First-principles data

Si(110), with one H on each top Si atom, then modified (added H: 4.8 per nm²), recoil ejection of SiH3 from the surface, center-of-mass impulse on SiH3 along the outward normal, with its Si atom 0.97 Å below the highest atom and 1 Si-Si bond to the substrate, cell area 1.25 nm², T = 0 K by r²SCAN → length of its Si-Si bond to the surface (before the kick) 2.35 Å, mean Si-H bond length within the group (before the kick) 1.49 Å, total Bader charge of the group before recoil 0.09 e
amorphous In-Ga-Zn-O (In:Ga:Zn = 3:2:1), O atom (bonded to 2 In, 1 Ga and 1 Zn; 3.96 Å from the defect) at interstitial H (charge -1; as H on metal; nearest metals In at 1.9 Å, In at 1.9 Å, Zn at 2.7 Å, In at 3.2 Å and In at 3.3 Å) by LAK on r²SCAN geometries (remark: such values missed their lab check; a learned potential made the glass; usually not the lowest form at this charge; the sign means little, as η is near 1) → nuclear quadrupole coupling constant C_Q of ¹⁷O 2.06 MHz
CH2 on an otherwise clean Cu(111) surface, molecular adsorption, coverage 1.14 nm⁻² by r²SCAN+rVV10 → sum of the net atomic Bader charges over the adsorbate -0.53 e, Φ(with adsorbate) − Φ(without adsorbate) -0.21 eV, absolute value of the Hirshfeld magnetic moment on the adsorbate 0.00 Bohr magnetons
pair of neutral Na and Nb atoms in vacuum, pair energy minus the sum of the isolated-atom energies, lowest state found by scalar-relativistic MP2 (remark: not checked against measurements) → pair interaction energy at an interatomic distance of 0.25 Å 5300.5 eV, pair interaction energy at an interatomic distance of 0.3 Å 3451.8 eV, pair interaction energy at an interatomic distance of 0.35 Å 2358.1 eV, pair interaction energy at an interatomic distance of 0.4 Å 1682.2 eV, pair interaction energy at an interatomic distance of 0.45 Å 1239.2 eV, pair interaction energy at an interatomic distance of 0.5 Å 923.6 eV
beta-MoSi2, lithium interstitial defect (Li_i) by DD-RSH-CAM → distance between Li and its nearest neighbor Si in the +1 charge state 1.99 Å
amorphous In-Ga-Zn-O (In:Ga:Zn = 1:1:2), O atom (bonded to 4 Zn; 3.31 Å from the defect) at an O vacancy holding one H (charge -1; as H on metal; the missing O was bonded to 2 In and 2 Zn; nearest metals Zn at 1.6 Å, In at 1.9 Å, Zn at 2.3 Å, In at 2.8 Å and Zn at 3.5 Å) by r²SCAN (remark: such values missed their lab check; a learned potential made the glass; metals trap two of the electrons, and in HSE06 such forms are almost never as stable as charge +1) → nuclear quadrupole coupling constant C_Q of ¹⁷O 1.91 MHz, EFG asymmetry parameter η 0.46
polar orthorhombic (Pca21) HfO2 with Sn on 6.25% of the cation sites, (001) film at -2% biaxial strain, one quasi-random Hf30Sn2O64 cell, single domain, axis 1 the long one and 3 along the polarization as counted from fluorite by r²SCAN+rVV10 (remark: not checked against measurements) → piezoelectric stress coefficient e33 -0.91 C/m², piezoelectric stress coefficient e31 -1.07 C/m², piezoelectric stress coefficient e32 -1.49 C/m², piezoelectric stress coefficient e15 -0.09 C/m², piezoelectric stress coefficient e24 0.71 C/m²
bare rutile SnO2(110), ordered monolayer of the thiol C12H26S (R-SH → RS* + H*, R = dodecyl, H* on a surface anion), packing density 2.33 molecules/nm², 1 per supercell by rev-vdW-DF2 (remark: this kind of calculation missed its lab check; sensitive to the slab's thickness) → film thickness from the topmost atom of the uncoated substrate to the topmost atom of the monolayer, ignoring hydrogen 7.3 Å
wurtzite AlN with Sc on 41.7% of the cation sites, (0001) film at 0% biaxial strain, one quasi-random Al28Sc20N48 cell, uniform polarization reversal through the layered hexagonal structure by r²SCAN+rVV10 → volume per cation at the transition state 21.25 Å^3, c/a ratio in the transition-state geometry 1.356, calculated band-gap energy (at the transition state) 1.5 eV
gas-phase dissociation CoCl2(tmeda)⁺ → CoCl2 + tmeda⁺, tmeda: tetramethylethylenediamine by ωB97M-V//ωB97X-D3(BJ) (remark: not checked against measurements) → ΔE of dissociation at 0 K 1.50 eV
monoclinic HfO2, niobium-nitrogen pair (Nb_Hf–N_i), charge 0, at a 3-fold site of O, C1 symmetry, local vibrational mode: the only one, mainly a stretch of O-N by r²SCAN (remark: its lab check passed, but had no case like this; the structure may be metastable in r2SCAN) → harmonic ¹⁴N → ¹⁵N isotope shift for the defect N atom -17.3 cm⁻¹, harmonic isotopic shift on replacing ¹⁶O with ¹⁸O at a site 1.47 Å from the defect's N -19.9 cm⁻¹
an intermediate of the gas-phase insertion AlH(CH3)2 + SiF2 → Al(SiHF2)(CH3)2, singlet, with both the old and the new bonds, off the path by ωB97M-V//ωB97X-D3(BJ) (remark: not checked against measurements) → enthalpy relative to the separated reactants at 298 K -92.4 kJ/mol
a-In-Ga-O (cation ratio In:Ga = 1:1), O atom (bonded to 1 In and 3 Ga; 1.80 Å from the defect) at an O vacancy holding two H (charge +2; as one H on metal and a hydroxyl; the missing O was bonded to 1 In and 2 Ga; nearest metals Ga at 1.6 Å, In at 2.1 Å, Ga at 2.7 Å, Ga at 3.0 Å and In at 3.2 Å) by r²SCAN (remark: not checked against measurements; a learned potential made the glass; without the cell's charged background, about 0.2 eV higher per unit of positive charge; with the core hole its sign may differ) → O 1s XPS binding energy shift (initial-state approximation) referenced to the mean of all O sites in the defect-free film 0.03 eV, initial-state O 1s core-level binding energy shift relative to the same atom in the defect-free structure 0.29 eV
perovskite phase of LaScO3, film orientation (110), biaxial strain -2%, space group Pnma (No. 62), pseudocubic frame with a ≤ b by PBEsol on r²SCAN+rVV10 geometries (remark: not checked against measurements) → mean Z*_aa(O) -2.78 e, mean Born charge of oxygen in the b direction -2.78 e, average Born effective charge of O along the c axis -2.69 e
vapor-phase BF(NH3) splitting into neutral BF and NH3 fragments by PBE0-D3(BJ)//ωB97X-D3(BJ) (remark: not checked against measurements) → 0 K bond dissociation energy 0.08 eV
the gas-phase dissociative ionization e⁻ + CoBr → Co + Br⁺ + 2 e⁻ by ωB97M-V//ωB97X-D3(BJ) (remark: not checked against measurements; the double hybrid and the other functionals disagree; includes a large, rough spin-orbit shift) → E_th (thermochemical, 0 K) 15.28 eV
ScAl7N8 [Cm], tantalum-on-aluminum substitution (Ta_Al), ordered compound, not a random alloy, Wyckoff site 2a, 4 × N at d_avg = 1.91 Å by r²SCAN with HSE06 band edges (remark: spin-orbit coupling matters here, and is left out; less sure for a partly filled d or f shell; the host's gap may be too narrow) → double donor level (+2/+1) above E_v 3.36 eV, double donor level (+2/+1) below E_c 1.99 eV, donor level (+1/0) above E_v 3.94 eV, donor level (+1/0) below E_c 1.41 eV, acceptor level (0/−1) above E_v 4.71 eV, acceptor level (0/−1) below E_c 0.64 eV
Ir(CO)(PH3)⁺ → CO⁺ + Ir(PH3) (gas phase) by ωB97M-V//ωB97X-D3(BJ) (remark: not checked against measurements; includes a large, rough spin-orbit shift) → ΔE of dissociation at 0 K 8.83 eV
α-cristobalite SiO2(101) (4.9 single silanols/nm²), ordered monolayer of the silanetriol C12H25F3O3Si (O-H* + R-Si(OH)3 → O-Si(OH)2R* + H2O, R = 12,12,12-trifluorododecyl), packing density 2.45 molecules/nm², 1 per supercell by optB88-vdW on rev-vdW-DF2 geometries (remark: not checked against measurements; the silanes aren't cross-linked) → average reaction energy per adsorbate (uncoated surface and gas as reference, negative = favourable) -2.13 eV
interstitial H near the interface of amorphous HfO2 on amorphous In2O3, 0.5 Å into the amorphous HfO2 from interface 2, bonded to 1 O at charge +1, bonded to 2 In at charge -1 by HSE06 (remark: one site in one model) → M_tot (spin) for charge state 0 1 Bohr magnetons, shortest bond length of the H atom, to Hf, charge state 0 2.156 Å, intrinsic atomic orbital charge, H atom, q = 0 0.00 e, largest Hirshfeld-projected spin on any one atom, an H atom, charge state 0 0.35 Bohr magnetons
InGaZnO4 in the amorphous state, O atom (bonded to 2 In and 1 Ga; 2.88 Å from the defect) at an O vacancy (charge 0; the missing O was bonded to 3 In; nearest metals In at 1.7 Å, In at 1.8 Å, In at 2.1 Å, Zn at 3.1 Å and In at 3.2 Å) by r²SCAN (remark: such values missed their lab check; a learned potential made the glass) → nuclear quadrupole coupling constant C_Q of ¹⁷O 5.55 MHz, EFG asymmetry parameter η 0.14
delta-AuSn [P6_3/mmc], relaxed using the r2SCAN functional by r²SCAN + spin-orbit coupling + Boltzmann transport with a constant relaxation time (remark: the same calculation in r2SCAN missed its lab check on Hall coefficients for a constant mean free path) → ordinary Hall coefficient R_0 at 295 K in a weak field parallel to a (negative for electron-like carriers) -1.21 ×10⁻¹⁰ m³/C, low-field ordinary Hall coeff. (295 K, B ∥ c, n-type negative) -2.19 ×10⁻¹⁰ m³/C, direction-averaged ordinary low-field Hall coefficient R_H at 295 K (negative for electrons) -1.54 ×10⁻¹⁰ m³/C
columnar-ordered B-substituted wurtzite AlN (B on 25% of cation sites, filled columns parallel to the c axis), σ = 0, Al36B12N48 supercell, monodomain by LDA (remark: the same calculation in r2SCAN+rVV10 missed its lab check) → d33 5.5 pm/V, d31 -2.2 pm/V, d15 -1.6 pm/V, effective d33,f of a film clamped by its substrate, along c 4.00 pm/V
reaction 1/2 [RhCl3]2(g) + 3/2 HCOOH(g) → Rh(s) + 3/2 CO2(g) + 3 HCl(g) by optB88-vdW//rev-vdW-DF2 (remark: this method missed its lab check, putting depositions too far uphill) → electronic energy of reaction -1.55 eV, ΔG_rxn (200 °C, each gas at 1 bar) -3.23 eV, ΔG_rxn (300 °C, each gas at 1 bar) -3.52 eV, ΔG_rxn (400 °C, each gas at 1 bar) -3.81 eV